Crystal	Symmetry	Method	K0 [GPa]
CaNSr2	Immm	r2SCAN+rVV10	25
BaCo4Ge6	I-42m	r²SCAN	120
Pd5HgAs	P4/mmm	r²SCAN	155
Y(CH3ON)2(HCO2)3	C2	r²SCAN	38